First-principles data

[r2SCAN + spin-orbit coupling] O₇P₂Zr in No. 58, hole-type charge carriers: Seebeck coefficient at 900 K (doping 1e+18 per cm³) = 794 μV/K, Seebeck coefficient at 900 K (doping 1e+19 per cm³) = 596 μV/K, Seebeck coefficient at 900 K (doping 1e+20 per cm³) = 398 μV/K, Seebeck coefficient at 900 K (doping 1e+21 per cm³) = 204 μV/K